Calculated properties

Q: What does r2SCAN+rVV10 give for the etch step (*O)2SiF2 + MeOH(g) → (*O)SiF2(OCH3) + *OH (MeOH breaking the Si-O back bond; once the site has reacted with 1 HF) on a-SiO2 surface with OH coverage of 4.1 nm⁻² (fourfold-coordinated Si, initially 1.57/1.58 Å from its F neighbors and 1.59/1.61 Å from its O neighbors, 1.61 Å bond dissociates, 1.45 nm² simulation cell) (remark: one patch of a glass that a learned potential made; one site of one small amorphous model; the surface is metastable, as it has a lower form; charges from the smooth valence density)?
A: The Bader effective charge of the reacting Si atom at the reaction's saddle point is 3.27 e and the Bader effective charge of the reacting H atom at the reaction's saddle point is 0.67 e.